| Crystal | System | Functional | Remark | Result |
|---|---|---|---|---|
| In-Ga-Zn oxide (amorphous, 4:2:3 metal atomic ratio) | 12 O atoms (those within 4 Å of the defect) at interstitial H (charge -1; as H on metal; nearest metals In at 1.8 Å, Zn at 2.3 Å, In at 2.8 Å, Zn at 3.0 Å and Zn at 3.1 Å) | DFT (r2SCAN) | not checked against measurements; a learned potential made the glass; usually not the lowest form at this charge; without the cell's charged background, about 0.2 eV higher per unit of positive charge | mean initial-state O 1s core-level shift (CLS) in binding energy vs. the same atoms without the defect 0.07 eV |
| the reaction CH3CH(CH3)N* → CH3C(CH3)N* + H* on Si-terminated CoSi2(111) | - | RPBE//rev-vdW-DF2 | not checked against measurements | reaction energy relative to isolated adsorbed species, without coadsorbate interactions -0.58 eV |